Computed values

When monoclinic Al3GaAs3Sb (#8) (-0.5% biaxial strain in the (100) plane) is calculated with r2SCAN meta-GGA, the volume is 24.1 Å³ per atom.

We ran r2SCAN meta-GGA on orthorhombic ZnBeSeTe (#25) (+1% uniaxial strain along [001]) and found that its volume is 22.7 Å³ per atom.

When tetragonal GaRh2V (#123) is calculated with DFT (PBEsol), the density of states within about 0.2 eV of the Fermi level is 0.649 states/eV per atom, the mean Fermi velocity is 4.568 10⁵ m/s, the shear modulus (Hill average) is 107.7 GPa, the Young's modulus (Hill average) is 280.3 GPa, the elastic constant C11 is 415.6 GPa and the elastic constant C12 is 110.7 GPa.

When rhombohedral OsRbF6 (#166) is calculated with DFT (PBEsol), the bulk modulus is 14 GPa.

When hexagonal GaAu2 (#194) is calculated with DFT-LDA (remark: without LO-TO splitting), the top optical phonon is 183 cm⁻¹.

When cubic PbPdHf (#216) is calculated with r2SCAN meta-GGA, the energy of formation is -0.53 eV per atom.

When orthorhombic Nb2W3Ta (#35) is calculated with r²SCAN+SOC, the volume is 16.9 Å³ per atom.

When tetragonal NaLa5S8 (#82) is calculated with vdW-DF-cx (remark: doubtful: it includes the strain energy of another functional's geometry), the energy of formation is -2.29 eV per atom.

When half-Heusler SnIrNb (+0.8% biaxial strain in the (001) plane) is calculated with DFT (PBEsol), the theoretical smallest direct gap is 0.977 eV.

When orthorhombic V3HfN4 (#25) (on the lattice of HfNb3N4) is calculated with MS0, the density of states within about 0.2 eV of the Fermi level is 0.366 states/eV per atom, the spin polarisation near the Fermi level is 44.22 % and the largest spin moment on one atom is 1.867 μB.

We ran DFT (PBEsol) on orthorhombic MgCd5S4Se2 (#25) and found that its hole mass (harmonic mean over directions) is 0.296 m_e, its shear modulus (Hill average) is 16.76 GPa, its Young's modulus (Hill average) is 45.79 GPa, its Poisson's ratio (Hill average) is 0.366 and its longitudinal speed of sound in a polycrystal is 4.092 km/s.

We ran r2SCAN meta-GGA on tetragonal In2P3N5 (#119) (at 2 GPa) and found that its lowest optical phonon at the zone centre (negative if imaginary) is -469.3 cm⁻¹.